DFT results

When Pd5SeY (space group P4/mmm, #123) is calculated with r²SCAN, the cell volume per atom is 17.3 Å^3/atom.
When a (01-14)-oriented BiHgO3 surface (space group R-3c, #167) is calculated with r²SCAN, the workfunction is 4.93 eV.
When La3S6Sb (space group Cmc21, #36) is calculated with r2SCAN+rVV10, the cell volume per atom is 27.1 Å^3/atom.
When TiZr (space group Pmma, #51) is calculated with r²SCAN (remark: the magnetic order is undecided), the maximum magnetic moment on an individual atom is 0.60 μB, the saturation magnetization is 0.00 T, the spin polarization ratio at the Fermi energy (absolute value) is 0.00 % and the energetic preference for ferromagnetism over the lowest-lying alternative ordering is -5 meV per magnetic atom.
When O24P5SbTi4Tl2 (space group C2, #5) is calculated with HSE, the computed electronic band gap is 4.13 eV.
When the (010) surface of PrSc15Mo8O48 (space group Fmm2) is calculated with r²SCAN, the surface energy γ is 0.84 J/m².
We ran r2SCAN, against HSE06's band edges on Fe at an interstitial site (Fe_i) in Mg2SSe (space group P-4m2, #115) and found that its donor ionization energy is 0.32 eV and its trap depth of the deepest defect level, relative to the nearest band edge is 1.06 eV.
We ran GGA-PBEsol on C40 vanadium disilicide and found that its ⟨γ⟩_Wulff is 2.32 J/m², its degree of flatness of the equilibrium particle shape is 1, its elongation of the Wulff polyhedron is 1.1, its Wulff crystal sphericity is 0.96 and its formation energy at a particle size of 5 nm is -0.366 eV per atom.